{"formula": "ordered Hf0.4Zr0.6O2", "sg": "R-3m", "case": "-3% axial strain along [0001] at fixed cross-section", "xc": "LAK", "hole conductivity effective mass (directional harmonic mean) [m0]": 0.720}
{"formula": "Al2BaHfO6", "sg": "P4/mmm", "case": "pressurized to 5 GPa", "xc": "optB86b-vdW", "effective mass of electrons [m0]": 0.54}